r²SCAN+rVV10 run on clean Mo(110), MoCl5 adsorbed on a full inhibitor layer of 1-octanethiol (bound by OctSH → C8H17S* + ½ H2; 5.9 per nm²), 1.54 nm² periodic slab model (remark: the adsorbed precursor is ionized, so this holds only at about one per cell) finished: shortest molybdenum–hydrogen distance, from the molecule to an inhibitor = 2.84 Å, vertical position of the precursor's Mo atom relative to the topmost non-hydrogen atom of the unperturbed layer, positive above = 3.1 Å, Q_Bader(adsorbate) = -0.50 e
B2GP-PLYP-D3(BJ)//ωB97X-D3(BJ) run on electron-induced cleavage of a free W(CO)5(OH2) molecule into neutral W(CO)5, the H2O⁺ fragment ion and 2 outgoing electrons (remark: not checked against measurements) finished: minimum energy thermochemically required for the reaction at 0 K = 13.44 eV
DD-PBE0 run on interstitial H in amorphous InGaZnO4 of low density (5.24 g/cm³) (remark: a learned potential made the glass; not checked against measurements) finished: intersite standard deviation of the (+1/-1) level position (hydride centres only in the -1 state) = 0.19 eV
r²SCAN+rVV10 run on perovskite-type SrTiO3, (001) film at +3% biaxial strain, space group Ima2, pseudocubic axes a ≤ b (remark: not checked against measurements; omits the quantum motion that keeps real SrTiO3 non-polar) finished: mean Ti polar displacement ⟨u_a⟩ = 0.143 Å, mean Ti polar displacement ⟨u_b⟩ = 0.143 Å, average polar shift of Ti in the c direction = 0.000 Å
ωB97M-V//r²SCAN+rVV10 run on amorphous Al2O3 with 7.2 OH per nm², inhibitor layer of CF3COOH (bound by CF3COOH + OH* → C2O2F3* + H2O), 1.11 nm² cell (remark: r2SCAN+rVV10 missed its lab check on layers' densities and losses; one patch of a glass that a learned potential made; the slab has a lower form) finished: stepwise reaction energy per added molecule for a coverage increase from 0 to 0.9 molecules/nm² = -1.08 eV, stepwise reaction energy per added molecule for a coverage increase from 0.9 to 1.8 molecules/nm² = -0.87 eV, stepwise reaction energy per added molecule for a coverage increase from 1.8 to 2.7 molecules/nm² = -0.36 eV, stepwise reaction energy per added molecule for a coverage increase from 2.7 to 3.6 molecules/nm² = -0.33 eV, stepwise reaction energy per added molecule for a coverage increase from 3.6 to 4.5 molecules/nm² = 0.05 eV
r²SCAN+rVV10 on r²SCAN geometries run on an extra Rb atom in organosilicate glass (SiCOH) with two methyl groups to three Si, charge +1, mean over cells (remark: not checked against measurements; the glass is a bond-switching model) finished: E_m (10 Å, from lowest-energy site) = 0.87 eV
rev-vdW-DF2 run on the reaction SiH2F2* → SiHF2* + H* on Si-terminated C54-TiSi2(111) (remark: not checked against measurements) finished: reaction energy at infinite separation of the adsorbed species = -0.29 eV
binary-encounter-Bethe (BEB) theory on Hartree-Fock orbitals with an ωB97M-V threshold run on gaseous YH2, name: yttrium dihydride (remark: not checked against measurements; Hartree-Fock's electronic state may differ from DFT's) finished: total electron impact ionisation cross-section at 8 eV = 0.670 Å², total electron impact ionisation cross-section at 10 eV = 1.30 Å², total electron impact ionisation cross-section at 12 eV = 2.31 Å², total electron impact ionisation cross-section at 15 eV = 3.76 Å², total electron impact ionisation cross-section at 20 eV = 5.33 Å², total electron impact ionisation cross-section at 30 eV = 6.61 Å²